Calculated properties

With HSE06 on r2SCAN geometries, we obtain for a Ga atom (bonded to 4 O; 3.93 Å from the defect) at an O vacancy (charge 0; the missing O was bonded to 2 In and 1 Zn; nearest metals Zn at 1.7 Å, In at 1.9 Å, In at 2.4 Å, Zn at 2.9 Å and Zn at 3.1 Å) in amorphous InGaZnO4 (cooled at 270 K/ps) (remark: such values missed their lab check; a learned potential made the glass) a ⁷¹Ga C_Q of 14.3 MHz.
Calculations on a Ga atom (bonded to 4 O; to 5 O without the defect; 3.86 Å from the defect) at an O vacancy holding one H (charge +1; as H on metal; the missing O was bonded to 3 Ga; nearest metals Ga at 1.7 Å, Ga at 1.9 Å, Ga at 2.1 Å, Ga at 3.3 Å and Ga at 3.4 Å) in amorphous form of Ga2O3 with DFT-r2SCAN (remark: such values missed their lab check; a learned potential made the glass) yield a ⁷¹Ga C_Q of -27.2 MHz and an electric field gradient asymmetry parameter of 0.46.